Task: estimate the r2SCAN result for Ag1 Au1 Rh1 Y1 (Pmmm).
Answer: resistivity times mean free path along worst axis 40.7 ×10⁻¹⁶ Ω m²

Task: estimate the r2SCAN result for Au1 Hf4 Pd15 (P4/mmm).
Answer: mean interband ε2 from 800 to 2500 nm 17

Task: estimate the r2SCAN result for Y3Cu2Au (P4/mmm).
Answer: interband ε2 (0.5 eV) 58, interband ε2 (0.75 eV) 47, interband ε2 (1 eV) 33, interband ε2 (1.25 eV) 14, interband ε2 (1.5 eV) 7.0 and interband ε2 (2 eV) 5.5

Q: What does r2SCAN+U shifted to the HSE06 gap give for F6 Mg1 Mn4 O4 (P1)?
A: The onset of direct absorption at 1 per μm is 3.59 eV, the theoretical onset above band gap is 0.10 eV, the onset of direct absorption at 10 per μm is 4.34 eV, the direct absorption at 589 nm is 0.00 per μm and the efficiency of an ideal solar cell 0.5 μm thick by direct absorption is 0.9 %.